DFT results

Formula; Space group; Case; Theory; Remark; Result; experimental value
rhombohedral Ga₂O₃; #160; -; PBEsol+D3(BJ); doubtful: it includes the strain energy of another functional's geometry; formation enthalpy -1.86 eV per atom; Ga2O3 (monoclinic, C2/m): formation enthalpy = -1089.1 kJ/mol (298 K)
TaNb2Au6In3; Cmmm; -; DFT (PBEsol); without LO-TO splitting; highest-frequency Γ mode without LO–TO splitting 191 cm^-1; -
rhombohedral MgCdZnMoO₆; #146; -; HSE06 hybrid DFT; doubtful; CBM effective mass 1.57 m_0; -
theta-MnN; -; uniaxially strained by +1.5% along [110]; DFT (PBEsol); -; net spin moment 0.00 μB per atom; -
trigonal BaBePH; #156; -; r2SCAN meta-GGA; -; volume per atom 17.4 Å3/atom; -
tetragonal PdIn₂; #123; -; r2SCAN-L; -; volume per atom 21.8 Å3/atom; -
triclinic Mg₂ZnCd₃S₂Se₄; #1; -; r2SCAN meta-GGA; -; "reciprocal of the direction-averaged inverse hole effective mass 0.482 m_0; highest Γ-point phonon frequency of the simulation cell 347.5 cm^-1; mixing enthalpy with respect to Cmc21 MgCd₂SSe₂ and Cmc21 MgZn₂SSe₂ 3.479 meV per atom"; -
tetragonal MgZrZn; #129; +1.2% (001) biaxial strain; optB88-vdW; -; calculated energy band gap 0.00 eV; -
rhombohedral La₂TiInO₆; #148; -; CAM-B3LYP; -; net spin moment 0.10 μB per atom; -
MgCd2ZnSe4; Pm; at 1 GPa; r2SCAN meta-GGA; without LO-TO splitting; highest-frequency Γ mode without LO–TO splitting 286 cm^-1; -
trigonal YInGa₂N₄; #156; -; DFT (PBEsol); -; "reciprocal of the direction-averaged inverse hole effective mass 0.661 m_0; Voigt–Reuss–Hill shear modulus 39.63 GPa; Hill-averaged Young's modulus 108.8 GPa; single-crystal elastic constant C11 224.1 GPa; single-crystal elastic constant C12 95.18 GPa"; -
LaPt5P; P4/mmm; -; DFT (PBEsol); -; compression modulus 192 GPa; -
tetragonal Ba₂HfS₄; #139; -; optPBE-vdW; -; formation enthalpy -2.16 eV per atom; -
Föppl-structure LiO; -; +4.5% shear, axes [0001] and [112̄0]; r2SCAN meta-GGA; -; "softest optical mode frequency at q = 0 (negative if unstable) 133.1 cm^-1; mean electronic dielectric constant ε∞ 2.879; mean long-wavelength refractive index 1.697"; -
TlGa2Al3As6; P3m1; -; r2SCAN+SOC; -; CBM effective mass 0.06 m_0; -
cubic V₃W₅; #229; -0.75% (110) biaxial strain; PET-OMat-S (machine-learned potential); without LO-TO splitting; highest-frequency Γ mode without LO–TO splitting 299 cm^-1; -
B2 CoFe; -; -2.4% (110) biaxial strain; r2SCAN meta-GGA; -; "volumetric mass density 8.633 g/cm³; mean nearest-neighbour distance 2.399 angstrom; d_min(Co–first shell) 2.399 angstrom; maximum distance from Co to its first-shell neighbors 2.462 angstrom; out-of-plane strain normal to (110) 1.413 %"; unstrained CoFe (wairauite, Pm-3m): density = 8.2 g/cm³
rhombohedral GdGaO₃; #167; -; r2SCAN meta-GGA; -; softest optical mode frequency at q = 0 (negative if unstable) -36.48 cm^-1; -
orthorhombic Zr₂Ni₂Sn; #65; -; SevenNet-l3i5 (machine-learned potential); -; softest optical mode frequency at q = 0 (negative if unstable) 65.86 cm^-1; -
monoclinic SrNbP₂O₈; #12; -; SevenNet-0 (machine-learned potential); -; volume per atom 14.1 Å3/atom; -
MgBe2Zn2Te5; R3m; -; GW (G0W0@r2SCAN); -; calculated Eg (direct) 3.159 eV; -
Ca2Pt2CoNiP4; C222; -; PET-OMat-S (machine-learned potential); -; compression modulus 115 GPa; -
Cs3KAg2Sb2; Pm; -; DFT (PBEsol); -; "longitudinal wave velocity of the polycrystalline aggregate 2.275 km/s; speed of sound (shear waves, polycrystal) 1.168 km/s; θD from the mean sound velocity 115.3 K"; -
tetragonal Ti₂IrPtGe₂; #115; -; PET-OMAD-S (machine-learned potential); -; "Voigt–Reuss–Hill shear modulus 37.37 GPa; Hill-averaged Young's modulus 103.6 GPa; highest Γ-point phonon frequency of the simulation cell 273.1 cm^-1; mixing enthalpy with respect to F4̄3m TiPtGe and F4̄3m TiIrGe -17.52 meV per atom; Poisson's ratio (Hill) 0.386; longitudinal wave velocity of the polycrystalline aggregate 4.462 km/s"; -